DFT results

## orthorhombic Co₃TeSe₂ (space group Pmmn), non-spin-polarized
r2SCAN results
cell volume per atom: 19 A^3/atom

## tetragonal Al₄Os₃Si (space group P4/mmm)
r2SCAN results
calculated density: 10.90 g/cm3
cohesive energy (E_coh): 5.94 eV per atom
density of states at the Fermi level: 0.04 per eV per atom

## tetragonal SnSrN₂ (space group I4̄2d)
r2SCAN results
calculated band gap Eg: 1.6 eV

## rhombohedral Co₂ZrB (space group R3̄m)
PBE results
calculated density: 7.41 g/cm3
energy relative to competing phases: 296 meV per atom
cohesive energy (E_coh): 5.87 eV per atom
density of states at the Fermi level: 0.59 per eV per atom

## rhombohedral TbRbSe₂ (space group R3̄m)
PBE results
remark: 4f moments left out
net spin moment: 0.0 Bohr magnetons per atom

## cubic Rh₇Sc₄Ge₆ (space group Im3̄m)
PBE results
formation energy from the elements: -0.9 eV per atom

## rhombohedral LaRb₃F₆ (space group R3)
r2SCAN results
cell volume per atom: 23 A^3/atom

## orthorhombic MnFe₂O₄ (manganese ferrite) (space group Cmcm)
r2SCAN+U results
formation energy from the elements: -1.7 eV per atom
lab value: MnFe2O4 (Fd-3m): formation enthalpy = -1226.3 kJ/mol (298 K)

## hexagonal Ta₄UC₂N₃ (space group P6₃mc)
r2SCAN results
calculated density: 14.85 g/cm3
cohesive energy (E_coh): 7.77 eV per atom
density of states at the Fermi level: 0.154 per eV per atom

## cubic Rh₆U₂B (space group Fm3̄m)
r2SCAN results
formation energy from the elements: -0.7 eV per atom

## orthorhombic Mn₄K₂GeS₃ (space group Amm2)
r2SCAN results
cell volume per atom: 23 A^3/atom

## cubic Nb₃Ti (space group Fm3̄m)
PBE results
calculated density: 7.60 g/cm3
cohesive energy (E_coh): 6.52 eV per atom
density of states at the Fermi level: 2.01 per eV per atom

## tetragonal RbCsSe (space group P4/mmm)
r2SCAN+rVV10 results
net spin moment: 0.0 Bohr magnetons per atom

## monoclinic CrMnO₃ (space group Cc)
r2SCAN+U results
calculated min. direct gap: 1.14 eV

## monoclinic Ag₃CsTe₂ (space group C2/m)
HSE06 results
calculated min. direct gap: 1.08 eV

## RhTaO4 (space group I41md)
r2SCAN results
shear modulus G: 94 GPa
modulus of elasticity: 250 GPa

## Tl2Ni3F8 (space group R-3m)
r2SCAN+rVV10 results
highest magnetic moment on any atom: 1.71 μ_B
saturation magnetic polarisation Js: 0.34 T
energetic preference for ferromagnetism over the lowest-lying alternative ordering: 0.0 meV per magnetic atom

## rhombohedral GaCoMn₂ (space group R3̄m)
r2SCAN results
formation energy from the elements: -0.2 eV per atom

## tetragonal CrBaCl₄ (space group I4₁/a)
PBE results
net spin moment: 0.0 Bohr magnetons per atom

## rock-salt MgSe (space group Fm-3m)
HSEsol results
calculated band gap Eg: 2.7 eV
lab value: MgSe (zincblende, F-43m): band gap = 4.0 eV

## orthorhombic SnHgAg₂Se₄ (space group I222)
r2SCAN+rVV10 results
formation energy from the elements: -0.2 eV per atom

## orthorhombic TiTl₂O₃ (space group Cmcm)
PBE results
formation energy from the elements: -1.8 eV per atom

## orthorhombic Rh₂MnTeSe₃ (space group Imm2)
r2SCAN+rVV10 results
net spin moment: 0.0 Bohr magnetons per atom

## monoclinic FePbF₇ (space group C2/m)
r2SCAN+U results
net spin moment: 0.0 Bohr magnetons per atom